DFT results

- hexagonal ordered Si0.5Sn0.5 (No. 186): GFN1-xTB (tight binding) relative energy vs. the P-3m1 polymorph 119.0 meV atom⁻¹